| crystal | symmetry | case | theory | remark | result |
|---|---|---|---|---|---|
| Al | Fm-3m | (001) surface, 4.0 Å film | DFT-r2SCAN | - | DOS near EF (about ±0.2 eV) 0.477 states/eV per atom |
| Pt2Ti2GeSi | R3m, #160 | neutral Ge_Ti defect (site 1 of 2), supercell size: 24 atoms | DFT-HSE06 | - | calculated max. energy gap near EF 0.800 eV; calculated gap between the highest occupied and lowest unoccupied levels 0.800 eV |
| Mo4SSe7 | P3m1 | Sb substituting for Se (site 4 of 7), 1 in 21 | PBE+D3(BJ) | doubtful | M_tot per cell 0.478 Bohr magnetons; largest local magnetic moment (spin contribution) 0.075 Bohr magnetons |
| GaInAsSb | P3m1, #156 | (11-20) surface, 6.6 Å thick layer | DFT-PBEsol | doubtful: it includes the strain energy of another functional's geometry | surface energy σ 0.5 J/m^2 |
| Ru2TiWO8 | Cmm2, #35 | - | PET-MAD-S 1.6 (machine-learned potential) | - | G_Hill 98.51 GPa; Hill-averaged Young's modulus 259.1 GPa |
| CuRbTe | P4/nmm, #129 | (100) surface, 7.1 Å thick layer | DFT-PBE | - | E_vac − E_VBM 3.0 eV |
| Mo3WN4 | P-3m1, #164 | neutral v_W defect, 32-atom supercell, referenced to the pure elements | DFT-r2SCAN | - | defect formation enthalpy ΔHf -0.8 eV |
| BaSi6N8 | Imm2, #44 | C_N defect (site 1 of 3), x_C = 12.5% | LAK | - | M_tot per cell 1 Bohr magnetons; largest local magnetic moment (spin contribution) 0.367 Bohr magnetons |
| GeSiO4 | P21 | Ga substituting for Si, 1 in 4 | PBE+D3(BJ) | - | calculated max. energy gap near EF 3.742 eV; calculated gap between the highest occupied and lowest unoccupied levels 0.033 eV |
| PbSn4Se5 | I4/mmm | (100) surface, 6.3 Å film | DFT-PBE | - | E_vac − EF 4.2 eV |
| SiCO4 | C2221, #20 | - | SevenNet-0+D3(BJ) (machine-learned potential) | - | cell volume per atom 10 A^3/atom |
| TiAg | P4/nmm | neutral Ti interstitial, 32-atom cell | DFT (LDA) | - | DOS near EF (about ±0.4 eV) 0.633 states/eV per atom |
| Ru2NbVO8 | Immm | - | DFT-PBEsol | - | net magnetization 0.1 μB/atom |
| H4NBr | P-43m, #215 | (110) surface, 8.4 Å thick layer | TPSS | - | CBM depth below vacuum 1.6 eV |
| IrMn3 | P63/mmc, #194 | - | r2SCAN+rVV10 | - | cell volume per atom 11 A^3/atom |
| C15 V2Ta | - | neutral Va_V defect, supercell size: 24 atoms | DFT-PBEsol | - | mean radial displacement of the defect's first coordination shell (positive outward) -0.150 Å; maximum atomic displacement in the host lattice 0.170 Å |